compound & space group & method & lattice constant a [Å] & lattice constant c [Å] & density [g/cm³] & mean distance to the nearest neighbour [Å] & shortest distance from Cu to its first shell of neighbours [Å] & longest distance from Cu to its first shell of neighbours [Å] \\
\hline
CuBaTe$_2$ & P4/nmm & r²SCAN & 4.910 & 10.31 & 6.092 & 2.837 & 2.551 & 2.717 \\